Crystal	Symmetry	Method	Remark	Formation energy [eV per atom]
tetragonal Hf5Zn3	P4/mmm	N12	-	-0.16
Ta3Mo5	P4/mmm	PBEsol	-	-0.18
tetragonal YTiNbIr2	I-4m2	PBEsol	-	-0.67
orthorhombic Al3As2Sb	Immm	HSE06	doubtful: it includes the strain energy of another functional's geometry	-0.17
cubic YGaBr6	Fm-3m	SevenNet-l3i5 (machine-learned potential)	-	-1.26
rhombohedral AsIn2AlO6	R3	LDA	doubtful: it includes the strain energy of another functional's geometry	-2.07
BeCd2Te3	Cmc21	PBEsol	-	-0.35
tetragonal La2TiN2Se2	I4/mmm	PET-OMAD-S (machine-learned potential)	-	-1.66